compound & symmetry & case & theory & remark & result \\
\hline
orthorhombic LiCuGa2S4 & Aem2 & - & PBE+D3(BJ) & doubtful: it includes the strain energy of another functional's geometry & energy difference ΔE with respect to the I-4 ordered configuration 43.61 meV atom⁻¹ \\
tetragonal Ba2RuSnO6 & P4/mmm & -1% biaxial strain parallel to (001) & MACE-MPA-0 (machine-learned potential) & - & V/N 13.9 A^3/atom \\